Calculations on TeO2 (space group P212121) with PBE+D3(BJ) (remark: doubtful: it includes the strain energy of another functional's geometry) yield an E − E(P41212) of 10.70 meV/atom.